DFT results

With r2SCAN meta-GGA, we obtain for Li1 O6 Os1 Pr2 (P2₁/c, #14) (remark: 4f moments left out) a largest atomic moment of 1.34 μB, a magnetisation of 0.00 T and a lead of parallel spins over the best other order of -21 meV per magnetic atom.